DFT results

When the reaction O-V(NMe2)3* → O-V(NMe2)(NMeCH2)* + HNMe2 (hydrogen transfer between ligands; following O-H* + V(NMe2)4 → O-V(NMe2)3* + HNMe2; the grafted V is bonded to one O of the surface) on α-cristobalite SiO2(101) with 4.9 single silanols per nm² (1.63 nm² cell) is calculated with r2SCAN+rVV10 (remark: the reference surface isn't in its lowest form), the bond distance of the new V-C bond in the product state is 2.02 angstrom.